Compound & Space group & Case & Theory & Remark & Result \\
\hline
GaAlSb$_2$ & P-4m2 & Sn dopant on a Sb site, atomically ordered alloy & HSE & - & nearest-neighbour distance d$_{NN}$ of Sn (neighbour: Al), charge 0 2.62 Å; Δr(Sn) from the lattice site, q = 0 0.06 Å \\
bare TiN(100) & - & In atom (bonded to 3 Cl) of intact adsorbed InCl3, coverage 0.86 per nm² & r2SCAN on r2SCAN+rVV10 geometries & partly dissociated, with a bond stretched by over 18% & ground-state QTAIM charge of In 0.72 e \\
the gas-phase dissociative ionization e⁻ + MoO2(NH2)(iPr-amd) → MoO(NH2)(iPr-amd)⁺ + O + 2 e⁻ & - & iPr-amd: N,N'-diisopropylacetamidinato & ωB97M-V//ωB97X-D3(BJ) & not checked against measurements & 0 K thermochemical threshold energy 11.46 eV \\
hafnon (HfSiO$_4$) & - & F dopant on an O site next to a Ti dopant on a Hf site, charge -1, Cs symmetry, local vibrational mode: the only one, mainly a stretch of Si-F, in a phonon gap & r²SCAN & its lab check passed, but had no case like this & isotopic shift Δν in the harmonic approximation (³⁰Si relative to ²⁸Si at a site 1.64 Å from the F of the defect) -9.5 1/cm \\
bare Ga$_2$O$_3$(010) in its β phase & - & ordered monolayer of the alcohol C10H5F17O (R-OH → RO* + H*, R = 1H,1H,2H,2H-perfluorodecyl, H* on a surface anion), 2.91 × 10¹⁴ molecules/cm², 2 per cell & BEEF-vdW on rev-vdW-DF2 geometries & not checked against measurements; the uncoated surface has a lower, rebuilt form & ΔE$_{rxn}$ per molecule (vs uncoated surface + gas, negative if favourable) -2.51 eV \\
gas-phase dissociative ionization e⁻ + NbCl$_5$(thf) → NbCl$_4$(thf) + Cl⁺ + 2 e⁻ & - & thf: tetrahydrofuran & PBE0-D3(BJ)//ωB97X-D3(BJ) & not checked against measurements & 0 K thermochemical threshold energy 15.85 eV \\
gas-phase dissociative ionization e⁻ + Y(OH)(OEt)2 → Y(OEt)2⁺ + OH + 2 e⁻ & - & - & r2SCAN-D4//ωB97X-D3(BJ) & not checked against measurements & 0 K thermochemical threshold energy 10.43 eV \\
TaB$_2$ & P6/mmm & vacancy-assisted Ge migration, substituting for Ta, as a complex with a vacant Ta site & RPBE on r2SCAN geometries & not checked against measurements; activation energies built on it missed their lab check & in-plane migration barrier, (001) plane 4.45 eV; upper bound on the migration barrier for three-dimensional diffusion 7.57 eV; peak energy of the highest impurity–vacancy exchange step, measured from the most strongly bound impurity–vacancy pair 0.94 eV \\
Sr-doped, O-deficient tetragonal Hf$_{0.5}$Zr$_{0.5}$O$_2$ (P42/nmc) with Sr on 6.25% of cation sites and compensating vacancies on 3.12% of O sites & - & polar-phase (001) in-plane lattice, ε$_∥$ = +2%, this phase in its lowest-energy epitaxial orientation, single quasirandom Hf$_{15}$Zr$_{15}$Sr$_2$O$_{62}$ supercell & r2SCAN+rVV10 & the tetragonal cell is distorted, and is tetragonal only on average & volume per cation site 34.97 Å^3; σ$_{in}$-plane, mean (+ tensile, − compressive) 6.9 GPa \\
RuAl & Pm-3m & Nb on Ru's site, rich limits set by the pure elements or spontaneous vacancies, ignoring other compounds & RPBE on r2SCAN geometries & not checked against measurements & defect formation energy of dissolved Nb, Ru-rich chemical potentials, bulk Nb reference 0.62 eV; defect formation energy of dissolved Nb, Al-rich chemical potentials, bulk Nb reference -0.65 eV \\
gas-phase reaction Nb(CH$_3$O)F$_4$ + CH$_3$OH → Nb(CH$_3$O)$_2$F$_3$ + HF & - & - & r2SCAN-D4//ωB97X-D3(BJ) & the same calculation in ωB97M-V missed its lab check on activation energies; the saddle lies below the separated products & 298 K activation enthalpy for the singlet channel measured from the separated-reactant asymptote -13.3 kJ/mol \\
pristine Cu(100) & - & surface Cu atom (bonded to 8 Cu, and to C of the adsorbate; 0.1 Å above the adsorbate-free surface's top heavy atom; one of 2 alike) beside reacted InMe3 (split into CH3In (on Cu) and 2 × CH3 (on Cu)), areal coverage of 0.99 per square nanometer & r2SCAN on r2SCAN+rVV10 geometries & other products may be lower & ground-state QTAIM charge of Cu 0.15 e; Cu Bader charge (core-hole state, incl. hole charge) 0.64 e \\
amorphous In-Ga-Zn oxide (In:Ga:Zn = 2:1:3) & - & In atom (neighbours O at 2.08, 2.25, 2.26, 2.27 and 2.29 Å; H at 1.97 Å; nearest metal Zn at 2.91 Å; 1.97 Å from the defect) at an O vacancy holding one H (charge -1; as H on metal; the missing O was bonded to 3 In and 1 Zn; nearest metals In at 2.0 Å, In at 2.1 Å, Zn at 2.4 Å, Zn at 3.2 Å and Zn at 3.2 Å) & LAK ΔSCF on r2SCAN geometries & not checked against measurements; a learned potential made the glass; it may ionize in a larger cell; metals trap two of the electrons, and in HSE06 such forms are almost never as stable as charge +1; includes a lasting rearrangement of the glass; without the cell's charged background, about 0.2 eV higher per unit of positive charge & In 3d XPS binding energy shift vs. the mean over In atoms in the defect-free film 0.00 eV \\
zinc-blende AlP & - & O dopant on a P site, defect charge -1, O relaxes away from the ideal site & PBEsol (partly with r2SCAN force constants) + T-matrix & not checked against measurements; the defect's scattering is probably a little low; a charged defect's resonance can depend on the cell's size & lowest resonance frequency of phonon scattering from scattering phase shifts, sharp and broad resonances alike 5.9 THz \\
N diffusion along the coincidence interface of W(001) with TiN(001) & - & lattices matched 8:9 by surface cells, in-plane rotation 45°, TiN lattice strained to fit by -0.2% and -0.2% & r²SCAN & this method missed its lab check; an idealized interface; metastable, as the host can rebuild around the defect & ΔE$_{seg}$ (reference: most stable solute site in bulk W, negative = segregation favored) -3.40 eV \\
β-Si$_3$N$_4$ & - & N vacancy next to interstitial H, N site with Si coordination number 3 and average bond distance 1.74 Å, supercell moment 0 μB for charge 0, 1 μB for charge -1, metastable atomic arrangement for charge 0 & DD-r2SCAN + one-dimensional multiphonon theory with HSE06 coupling & one charge is never the lowest (negative U); one vibration describes it poorly; from an extrapolated curve; depends on where the coupling is taken; such values missed their lab check badly, and real capture can be far faster & direct multiphonon-emission cross section for conduction-band electron capture at 300 K, q = 0 1.5e-17 cm² \\
HN(CH3)2 adsorbed on Al-terminated NiAl(100) & - & - & rev-vdW-DF2 & this method missed its lab check on binding energies & harmonic Gibbs free energy of adsorption at 10 Pa and 200 °C -0.10 eV; harmonic Gibbs free energy of adsorption at 10 Pa and 300 °C 0.15 eV; harmonic Gibbs free energy of adsorption at 10 Pa and 400 °C 0.41 eV \\
bimolecular gas-phase exchange NbH$_3$F$_2$ + SiH$_4$ → NbH$_4$F + SiH$_3$F & - & - & PW6B95-D3(BJ)//ωB97X-D3(BJ) & not checked against measurements; the saddle lies below the separated products & 298 K activation enthalpy for the singlet channel measured from the separated-reactant asymptote 75.2 kJ/mol \\
bare diamond(100) surface in its (2×1) symmetric-dimer reconstruction & - & etch step XeF2(g) → F (on 1 C) + XeF (on 1 C) (XeF2 breaking its Xe-F bond), 1.01 nm² surface cell & HSE06-D3(BJ)//r2SCAN+rVV10 & its k-points omit Γ, so the gap may be too wide; r2SCAN+rVV10's magnetism here may be an artefact & calculated E$_g$ of the thin slab before reaction, surface states included 2.64 eV; E$_{HOMO}$ (slab, before reaction, vs. vacuum) -6.36 eV; slab LUMO energy vs. vacuum before the reaction step -3.73 eV; calculated band gap of the thin slab at the transition state, including surface states 1.65 eV; calculated electronic band gap of the product-adsorbed thin slab, with surface states included 2.63 eV \\
short-circuited TiN(111)/Hf$_{0.5}$Zr$_{0.5}$O$_2$(001)/TiN(111) capacitor with a polar Pca2_1 film and Ti-terminated electrodes & - & 8 cation planes thick, ordered alloy, rock-salt TiN strained to fit the film, single domain, polarization counted from cubic fluorite, with Ge in place of all the outermost cations at its top interface, polarized away from the top interface, planes counted from the interface that the polarization points away from & r2SCAN+rVV10 & not checked against measurements; an interface reacted; the film became distorted at an interface & average Bader charge of the cations in cation plane 7 2.55 e; average Bader charge of the cations in cation plane 8 2.02 e \\
reaction Ir(MeCp)(chd)* → Ir(cyclo[C(CH2)CHCHCHCH])(chd)* + H* on Ir(111) & - & chd: 1,3-cyclohexadiene & harmonic transition-state theory on rev-vdW-DF2 & this method missed its lab check on barriers; an adsorbate's ring lies on the surface, and has nearly left its metal & log10(k$_{rev}$/s⁻¹) at 300 °C, per site at unit coverages -15.4 \\
gaseous Si(OH) & - & name: hydroxosilicon & binary-encounter-Bethe (BEB) theory on G0W0 levels//ωB97X-D3(BJ) & not checked against measurements & total electron ionization cross section at 50 eV 5.70 Å²; total electron ionization cross section at 70 eV 5.79 Å²; total electron ionization cross section at 100 eV 5.48 Å²; total electron ionization cross section at 200 eV 4.22 Å²; total electron ionization cross section at 500 eV 2.44 Å²; total electron ionization cross section at 1000 eV 1.47 Å² \\
Ti,C-codoped wurtzite Al$_{0.67}$Sc$_{0.33}$N with 8.33% of the cation sites occupied by Ti and 8.33% of the anion sites by C & - & cell relaxed to zero stress, single Al$_{28}$Sc$_{16}$Ti$_4$C$_4$N$_{44}$ SQS, all units switched together via the layered hexagonal phase & LDA & the same calculation in r2SCAN+rVV10 missed its lab check; real films switch at far lower fields & E$_c$,int from the path's maximum slope, forward direction 5.5 MV/cm; intrinsic E$_c$ from the steepest slope of the path (backward) 1.9 MV/cm \\
H$_2$ adsorbed on (111)-oriented, Ni/Si-terminated NiSi after prior adsorption of 6.9 Cl atoms per nm² & - & surface cell area 1.16 nm² & RPBE//rev-vdW-DF2 & the same calculation in rev-vdW-DF2 missed its lab check on clean surfaces & adsorption energy E$_{ads}$ (negative = bound) 0.02 eV; weakening of adsorption relative to the clean surface (positive if weaker) 0.01 eV \\